| compound | system | theory | result |
|---|---|---|---|
| gaseous SiCl2(NEtMe)⁺ | singlet, cation of: dichloro(ethylmethylamido)silicon | ωB97X-D3(BJ) | Si-Cl distance (center to ligand) 1.960 Å; Si-N distance 1.631 Å; Cl-Si-Cl angle 118 degrees; Cl-Si-N angle 121 degrees |
| gaseous SiCl(OMe)⁺ | doublet, cation of: chloro(methoxo)silicon | ωB97X-D3(BJ) | Si-Cl distance 1.969 Å; Si-O distance 1.555 Å; Cl-Si-O angle 119 degrees |
| gaseous SiClBr3⁺ | doublet, cation of: tribromochlorosilane | ωB97X-D3(BJ) | Si-Cl distance 1.971 Å; shortest Si-Br distance (center to ligand) 2.121 Å; longest Si-Br distance (center to ligand) 2.240 Å; smallest Br-Si-Br angle 80 degrees; largest Br-Si-Br angle 114 degrees; smallest Br-Si-Cl angle 113 degrees |
| addition channel of the gas-phase WOCl4 + SiH2Cl2 reaction leading to W(SiH2ClO)Cl5 | - | ωB97X-D3(BJ) | Si-Cl distance (broken bond, in the product) 4.05 Å; Si-Cl Mayer bond order (broken bond, in the product) 0.00; W-Cl distance (new bond in the product) 2.28 Å; W-Cl Mayer bond order (new bond in the product) 1.15; Si-O distance (new bond in the product) 1.66 Å; Si-O Mayer bond order (new bond in the product) 0.96 |
| gaseous SiCl3(OAc) | - | PBE0-D3(BJ) | Si-Cl distance (centre to ligand) 2.018 Å; shortest Si-O distance (centre to ligand) 1.649 Å; longest Si-O distance (centre to ligand) 2.922 Å; intrinsic atomic orbital charge on the central Si 1.31 e; Bader charge on the central Si 3.05 e |
| gaseous SiCl(NH2)3 | - | PBE0-D3(BJ) | Si-Cl distance (centre to ligand) 2.075 Å; Si-N distance (centre to ligand) 1.697 Å; intrinsic atomic orbital charge on the central Si 1.47 e; Bader charge on the central Si 3.13 e |
| intermediate in the aqueous cleavage of the Si-Cl bond of SiCl(OH)2-Cl by acid hydrolysis with H3O⁺ | 3 further explicit waters, etchant at 1 mol/L, associative path; at this point: adduct | B3LYP-D4/C-PCM | Si-Cl distance (bond to the leaving group) 2.101 Å |
| the gas-phase reaction SiCl(CH3)3 + SiF(OH)(OSiH3)2 → Si(CH3)3(OSiF(OSiH3)2) + HCl | second reactant: a molecular model of a silanol beside a fluoride; surface modeled: silica | ωB97X-D3(BJ) | Si-Cl distance (reacting bond in the first reactant) 2.08 Å; Si-Cl Mayer bond order (reacting bond in the first reactant) 1.09; Hirshfeld charge on the Si in the first reactant 0.39 e; H-O distance (reacting bond in the second reactant) 0.96 Å; H-O Mayer bond order (reacting bond in the second reactant) 0.93 |
| first transition state in the aqueous cleavage of the Si-Cl bond of SiH(SiH3)2-Cl (a cluster model of silicon after a halogen's etch) by HF | 3 further explicit waters, etchant at 1 mol/L, associative path; at this point: Si-F forms and 2 H transfers | B3LYP-D4/C-PCM | Si-Cl distance (bond to the leaving group) 2.227 Å; magnitude of the imaginary frequency 195 cm-1; Si-F distance (forming bond) 2.300 Å; angle between the forming bond and the bond to the leaving group 175 degrees |
| transition state of the gas-phase ligand metathesis of BCl3 with Si2H6 yielding BHCl2 and SiH3SiH2Cl | reaction path with spin multiplicity 1 | ωB97X-D3(BJ) | Si-Cl distance (forming bond) 2.39 Å; Si-Cl Mayer bond order (forming bond) 0.55 |
| gaseous SiCl3(NH3)⁺ | singlet, cation of: amminetrichlorosilicon | ωB97X-D3(BJ) | Si-Cl distance (center to ligand) 1.985 Å; Si-N distance 1.878 Å; Cl-Si-Cl angle 115 degrees; Cl-Si-N angle 103 degrees |
| transition state of the gas-phase ligand exchange MoOCl4 + SiH3N(CH3)2 → MoO(N(CH3)2)Cl3 + SiH3Cl | reaction path with spin multiplicity 1 | ωB97X-D3(BJ) | Si-Cl distance (forming bond) 2.27 Å; Si-Cl Mayer bond order (forming bond) 0.72 |